Computed values

formula; symmetry; case; theory; remark; result
ZnInGaO4 (indium gallium zinc oxide); R3m, rhombohedral; La(Zn), ordered host, 1×10²⁰ defects per cm³ in charge state +1, excluding free-carrier scattering; r2SCAN + T-matrix and Boltzmann transport; "this method missed its lab check on dopants that give free carriers; the defect's scattering is probably a little low; the real, disordered material conducts heat much less well"; κ_ph(300 K) along c 9.55 W m⁻¹ K⁻¹
monoclinic zirconia; -; H(O), orientation average for 1×10²⁰ defects per cm³ of charge -1 on 3-coordinated O sites, excluding phonon scattering by free carriers; PBEsol (partly with r2SCAN force constants) + T-matrix and Boltzmann transport; "the same calculation in r2SCAN missed its lab check on dopants that give free carriers; the change in the bonds probably reaches beyond the atoms calculated; the host's anharmonic force constants fit less well than usual; rough, as an atom is too loosely held to be harmonic; sensitive to a small gap between the defect's levels"; phonon thermal conductivity at 300 K with the defect's mass mismatch but unchanged force constants 10.7 W m⁻¹ K⁻¹
α-gallium oxide; -; Ni(Ga), q = -1, S = 2/2, n_def = 1×10²⁰ cm⁻³, without phonon–carrier scattering, orientational average; PBEsol (partly with r2SCAN force constants) + T-matrix and Boltzmann transport; "the same calculation in r2SCAN missed its lab check on dopants that give free carriers; the defect's scattering is probably a little low; leaves out scattering by the defect's spin or reorientation"; "lattice thermal conductivity at 300 K with a boundary scattering length of 20 nm 5.62 W m⁻¹ K⁻¹; lattice thermal conductivity at 300 K with a boundary scattering length of 100 nm 8.66 W m⁻¹ K⁻¹; lattice thermal conductivity at 300 K with a boundary scattering length of 1000 nm 12.7 W m⁻¹ K⁻¹"
C; Fd-3m; La on C's site, neutral, 1 unpaired electron; HSE06 (partly with r2SCAN force constants) + T-matrix and Boltzmann transport; "the same calculation in r2SCAN missed its lab check; leaves out scattering by the defect's spin or reorientation; rough, as it's largely extrapolated to long waves; rough, as its electronic state depends on the k-points; the force constants are rough"; κ_ph (T = 300 K, n_def = 1 × 10²¹ cm⁻³) 90.0 W m⁻¹ K⁻¹
4H-silicon carbide; -; Fe(Si), 4H phase, 1×10²⁰ defects/cm³ on Si h sites, +2 charge state, spin moment 2 μ_B each, excluding scattering by free carriers, isotropic average; PBEsol (partly with r2SCAN force constants) + T-matrix and Boltzmann transport; "the same calculation in r2SCAN missed its lab check on dopants that give free carriers; leaves out scattering by the defect's spin or reorientation; from a small supercell, whose images affect the defect strongly; sensitive to a small gap between the defect's levels"; phonon thermal conductivity at 300 K with the defect's mass mismatch but unchanged force constants 277 W m⁻¹ K⁻¹
ZB indium arsenide; -; Pb(In), q = +1, defect density 1×10²⁰ cm⁻³, without phonon-carrier scattering; r2SCAN + T-matrix and Boltzmann transport; "this method missed its lab check on dopants that give free carriers; the host's gap nearly or wholly closes in this functional"; phonon thermal conductivity at 300 K with the defect's mass mismatch but unchanged force constants 16.8 W m⁻¹ K⁻¹
zinc-blende GeSi; F-43m; Er on Ge's site, ordered model, charge +1, Er relaxed off the site, no free-carrier scattering; r2SCAN + T-matrix and Boltzmann transport; "this method missed its lab check on dopants that give free carriers; rough, as it's largely extrapolated to long waves; the real, disordered material conducts heat much less well; sensitive to a small gap between the defect's levels"; κ_ph (T = 300 K, n_def = 1 × 10²¹ cm⁻³) 9.24 W m⁻¹ K⁻¹
diamond-cubic germanium; -; Te(Ge), 1 × 10²⁰ cm⁻³ defects in the +1 charge state, 1 unpaired electron each, excluding scattering by free carriers; r2SCAN + T-matrix and Boltzmann transport; "this method missed its lab check on dopants that give free carriers; leaves out scattering by the defect's spin or reorientation; sensitive to a small gap between the defect's levels"; "phonon thermal conductivity at 300 K with the defect's mass mismatch but unchanged force constants 51.2 W m⁻¹ K⁻¹; phonon thermal conductivity at 300 K with defect-induced force-constant changes but no mass difference 42.0 W m⁻¹ K⁻¹"
cubic gallium arsenide; -; Zr(Ga), 1 × 10²⁰ cm⁻³ neutral defects, each with 1 unpaired spin; r2SCAN + T-matrix and Boltzmann transport; "this method missed its lab check; leaves out scattering by the defect's spin or reorientation"; "lattice thermal conductivity at 300 K with a boundary scattering length of 20 nm 5.43 W m⁻¹ K⁻¹; lattice thermal conductivity at 300 K with a boundary scattering length of 100 nm 9.69 W m⁻¹ K⁻¹; lattice thermal conductivity at 300 K with a boundary scattering length of 1000 nm 13.5 W m⁻¹ K⁻¹"
cubic boron nitride; -; Fe(B), defect conc. 1E20/cm3, q = -2, 3 unpaired e⁻, excl. free-carrier scattering; PBEsol (partly with r2SCAN force constants) + T-matrix and Boltzmann transport; "the same calculation in r2SCAN missed its lab check on dopants that give free carriers; the defect's scattering is probably a little low; leaves out scattering by the defect's spin or reorientation; from a small supercell, whose images affect the defect strongly"; phonon thermal conductivity at 300 K with defect-induced force-constant changes but no mass difference 416 W m⁻¹ K⁻¹
cubic indium oxide; -; Si(i), defects of charge +4, ignoring scattering from mobile carriers; r2SCAN + T-matrix and Boltzmann transport; "this method missed its lab check on dopants that give free carriers; the defect's scattering is probably a little low; rough, as it's largely extrapolated to long waves"; κ_ph (T = 300 K, n_def = 1 × 10²¹ cm⁻³) 4.15 W m⁻¹ K⁻¹
bromellite (beryllium oxide); -; As(i), +3 charge state, excluding phonon scattering by free carriers, isotropic average; HSE06 (partly with r2SCAN force constants) + T-matrix and Boltzmann transport; "the same calculation in r2SCAN missed its lab check on dopants that give free carriers; the defect's scattering is probably a little low"; "phonon thermal conductivity at 300 K and a defect density of 1 × 10¹⁷ cm⁻³ 381 W m⁻¹ K⁻¹; phononic thermal conductivity at 300 K with 1 × 10¹⁸ defects per cubic centimeter 366 W m⁻¹ K⁻¹; κ_ph (T = 300 K, n_def = 1 × 10¹⁹ cm⁻³) 272 W m⁻¹ K⁻¹; κ_ph (T = 300 K, N_def = 1 × 10²⁰ cm⁻³) 97.4 W m⁻¹ K⁻¹; κ_ph (T = 300 K, n_def = 1 × 10²¹ cm⁻³) 25.3 W m⁻¹ K⁻¹"
zinc-blende InP; F-43m; K on In's site, charge -2, K relaxed off the site, no free-carrier scattering, 1e20 defects/cm³; r2SCAN + T-matrix and Boltzmann transport; "this method missed its lab check on dopants that give free carriers; the defect's scattering is probably a little low"; "lattice thermal conductivity at 300 K with a boundary scattering length of 20 nm 3.19 W m⁻¹ K⁻¹; lattice thermal conductivity at 300 K with a boundary scattering length of 100 nm 5.73 W m⁻¹ K⁻¹; lattice thermal conductivity at 300 K with a boundary scattering length of 1000 nm 9.06 W m⁻¹ K⁻¹"
w-aluminum nitride; -; Cr(Al), charge state -1, 4 unpaired electrons, free-carrier scattering neglected, directionally averaged; PBEsol (partly with r2SCAN force constants) + T-matrix and Boltzmann transport; "the same calculation in r2SCAN missed its lab check on dopants that give free carriers; the defect's scattering is probably a little low; leaves out scattering by the defect's spin or reorientation; sensitive to a small gap between the defect's levels"; "phonon thermal conductivity at 300 K and a defect density of 1 × 10¹⁷ cm⁻³ 311 W m⁻¹ K⁻¹; phononic thermal conductivity at 300 K with 1 × 10¹⁸ defects per cubic centimeter 297 W m⁻¹ K⁻¹; κ_ph (T = 300 K, n_def = 1 × 10¹⁹ cm⁻³) 239 W m⁻¹ K⁻¹; κ_ph (T = 300 K, N_def = 1 × 10²⁰ cm⁻³) 115 W m⁻¹ K⁻¹; κ_ph (T = 300 K, n_def = 1 × 10²¹ cm⁻³) 33.4 W m⁻¹ K⁻¹"
wurtzite InN; P63mc; W on In's site, charge +3, no free-carrier scattering, 1e20 defects/cm³, averaged over directions; PBEsol (partly with r2SCAN force constants) + T-matrix and Boltzmann transport; "the same calculation in r2SCAN missed its lab check on dopants that give free carriers; the defect's scattering is probably a little low; from a small supercell, whose images affect the defect strongly; the host's gap nearly or wholly closes in this functional"; phonon thermal conductivity at 300 K with defect-induced force-constant changes but no mass difference 51.4 W m⁻¹ K⁻¹
wurtzite zinc oxide; -; Mn(Zn), charge state 0, 5 unpaired spins, isotropic average; PBEsol (partly with r2SCAN force constants) + T-matrix and Boltzmann transport; "the same calculation in r2SCAN missed its lab check; leaves out scattering by the defect's spin or reorientation"; "phonon thermal conductivity at 300 K and a defect density of 1 × 10¹⁷ cm⁻³ 46.4 W m⁻¹ K⁻¹; phononic thermal conductivity at 300 K with 1 × 10¹⁸ defects per cubic centimeter 46.3 W m⁻¹ K⁻¹; κ_ph (T = 300 K, n_def = 1 × 10¹⁹ cm⁻³) 45.9 W m⁻¹ K⁻¹; κ_ph (T = 300 K, N_def = 1 × 10²⁰ cm⁻³) 42.0 W m⁻¹ K⁻¹; κ_ph (T = 300 K, n_def = 1 × 10²¹ cm⁻³) 27.9 W m⁻¹ K⁻¹"
zinc-blende ZnSe; -; Ge(Zn), q = +2, defect density 1×10²⁰ cm⁻³, without phonon-carrier scattering; r2SCAN + T-matrix and Boltzmann transport; "this method missed its lab check on dopants that give free carriers; the change in the bonds probably reaches beyond the atoms calculated"; phonon thermal conductivity at 300 K with the defect's mass mismatch but unchanged force constants 18.1 W m⁻¹ K⁻¹
ZnTe; F-43m; C on Zn's site, neutral, 1e20 defects/cm³; r2SCAN + T-matrix and Boltzmann transport; this method missed its lab check; "lattice thermal conductivity at 300 K with a boundary scattering length of 20 nm 2.46 W m⁻¹ K⁻¹; lattice thermal conductivity at 300 K with a boundary scattering length of 100 nm 4.58 W m⁻¹ K⁻¹; lattice thermal conductivity at 300 K with a boundary scattering length of 1000 nm 7.78 W m⁻¹ K⁻¹"